DFT results

| crystal | space group | system | method | remark | result |
|---|---|---|---|---|---|
| ScHf3N4 | Pm-3m | - | r2SCAN | - | volume 11.5 Å³/atom |
| O6Sc2W | P42/mnm, tetragonal | hydrogen at an interstitial site (H_i) | r2SCAN with HSE06 band edges | further charges may be stable | transition level above valence band (+1/0) 3.22 eV; transition level below conduction band (+1/0) 0.71 eV |
| Ag3Cu3P2S8 | P1, triclinic | substitutional chlorine on the sulfur site (Cl_S), Wyckoff position 1a (0.4, 0.5, 0.78) | r2SCAN with HSE06 band edges | - | zero phonon line (hole capture at charge -1) 1.17 eV; relaxation energy (hole capture at charge -1) 0.28 eV; mean phonon energy (hole capture at charge -1) 26 meV; lower bound on the Huang Rhys factor (hole capture at charge -1) 11.1; classical barrier to nonradiative capture (hole capture at charge -1) 0.69 eV; emission peak if radiative (hole capture at charge -1) 0.88 eV |
| ordered W0.5Mo0.5Se2 | P-3m1, trigonal | molybdenum vacancy defect (v_Mo) | r2SCAN+rVV10 with HSE06 band edges | further charges may be stable | unpaired electrons (charge -1) 3; unpaired electrons (charge -4) 0.00 |
| GeO5SrTi | P21/c, monoclinic | neutral oxygen vacancy defect (v_O), Wyckoff 4e, x = 0.05, y = 0.18, z = 0.58, oxygen-rich growth conditions | r2SCAN | - | unrelaxed formation energy 4.89 eV; change of net moment 0.0 μB |
| N2SeZr2 | P63/mmc, hexagonal | selenium vacancy defect (v_Se) | r2SCAN with HSE06 band edges | further charges may be stable | unpaired electrons (charge +2) 0.00; unpaired electrons (charge +1) 1 |
| tetradymite-type Bi2Te2Se | R-3m | interstitial Se | HSE06 | further charges may be stable | transition level above valence band (+2/0) 0.18 eV; transition level below conduction band (+2/0) 0.52 eV |
| ordered Ga0.875Al0.125Sb | F-43m, cubic | (100)-oriented surface, outermost layer a half layer of Ga, subsurface 4 Sb, from the bulk band edges | r2SCAN+rVV10 | - | electron affinity 3.92 eV |